First-principles data

r2SCAN+SOC gives Mg substituting for In (12-fold site) in DyCoIn5 (P4/mmm) (1 in 20) a density of states N(E) averaged over approximately E$_{F}$ ± 0.4 eV of 0.758 states/eV per atom, a net spin magnetisation per cell of 18.61 μ_B, a largest local magnetic moment (spin contribution) of 4.535 μ_B and a maximum magnitude of the site-projected orbital moment of 0.868 μ_B. r2SCAN predicts that a Lu atom occupying a Sc lattice site (site 3 of 3) in Sc$_{5}$AsTe$_{5}$ (C2/m) (site fraction 1/20) has a density of states N(E) averaged over approximately E$_{F}$ ± 0.4 eV of 0.388 states/eV per atom. vdW-DF-C09 gives Sr4InAu3N4 (I4mm) a density of states N(E) averaged over approximately E$_{F}$ ± 0.4 eV of 0.758 states/eV per atom. PBEsol predicts that Y$_{5}$Ir$_{2}$In$_{4}$ (Pbam) has a density of states N(E) averaged over approximately E$_{F}$ ± 0.4 eV of 0.576 states/eV per atom. PBEsol gives V substituting for Ta in Ta2Pd9Te (P4/mmm) (1 in 4) a density of states N(E) averaged over approximately E$_{F}$ ± 0.4 eV of 0.528 states/eV per atom, a spin polarisation in the vicinity of the Fermi level of 25.78 %, a net spin magnetisation per cell of 1.542 μ_B and a largest local magnetic moment (spin contribution) of 1.452 μ_B. rVV10 predicts that Pt$_{5}$S$_{3}$Se$_{5}$Te$_{2}$ (P3m1) has a density of states N(E) averaged over approximately E$_{F}$ ± 0.4 eV of 0.311 states/eV per atom. HSE06 gives Cu$_{6}$BiAsS$_{8}$ (F$\bar{4}$3m) a density of states N(E) averaged over approximately E$_{F}$ ± 0.4 eV of 0.210 states/eV per atom. LDA predicts that SnGe$_{2}$Si$_{5}$ (P3m1) has a density of states N(E) averaged over approximately E$_{F}$ ± 0.4 eV of 0.119 states/eV per atom. r2SCAN predicts that a Cd atom occupying a Zn lattice site (site 2 of 2) in Zr$_{4}$NiZn$_{3}$ (P4/mmm) (site fraction 1/12) has a density of states N(E) averaged over approximately E$_{F}$ ± 0.4 eV of 0.762 states/eV per atom. PBEsol gives Zr$_{8}$Pt$_{2}$InGa$_{5}$ (I4/mmm) a density of states N(E) averaged over approximately E$_{F}$ ± 0.4 eV of 0.666 states/eV per atom, a Hill shear modulus of 51.65 GPa, an E$_{VRH}$ of 135.8 GPa, a maximum phonon frequency at Γ (simulation cell) of 255.8 cm⁻¹, a mixing energy relative to Zr$_{4}$PtIn$_{3}$ and Zr$_{4}$PtGa$_{3}$ in the P4/mmm structure of 5.822 meV per atom and an isotropic Poisson ratio (VRH) of 0.315. PBEsol gives a Pb atom occupying a Fe lattice site in CuAl2-type Fe$_{2}$B (site fraction 1/16) a density of states N(E) averaged over approximately E$_{F}$ ± 0.4 eV of 0.835 states/eV per atom, a spin polarisation in the vicinity of the Fermi level of -17.73 %, a net spin magnetisation per cell of 24.91 μ_B and a largest local magnetic moment (spin contribution) of 2.003 μ_B. PBEsol predicts that beta-Cr2N (P-31m) has a density of states N(E) averaged over approximately E$_{F}$ ± 0.4 eV of 1.038 states/eV per atom. r2SCAN+D3(BJ) gives PtCu$_{3}$ (R$\bar{3}$m) a density of states N(E) averaged over approximately E$_{F}$ ± 0.4 eV of 0.336 states/eV per atom. HSE06+D3(BJ) predicts that a Cd atom occupying a Ti lattice site in 1T-TiSe$_{2}$ (P$\bar{3}$m1) (site fraction 1/9) has a density of states N(E) averaged over approximately E$_{F}$ ± 0.4 eV of 0.215 states/eV per atom. PBEsol gives Y$_{21}$Se$_{12}$Cl$_{2}$ (P$\bar{1}$) (intermediate defect pair) a density of states N(E) averaged over approximately E$_{F}$ ± 0.4 eV of 0.724 states/eV per atom and a pair binding energy (negative = bound) of 0.048 eV. r2SCAN gives a neutral Ti-on-Mn antisite in TiMnCo4 (F-43m) (24-atom cell) (remark: doubtful) a density of states N(E) averaged over approximately E$_{F}$ ± 0.4 eV of 0.901 states/eV per atom, a spin polarisation in the vicinity of the Fermi level of -48.93 %, a net spin magnetisation per cell of 30.7 μ_B and a largest local magnetic moment (spin contribution) of 3.738 μ_B.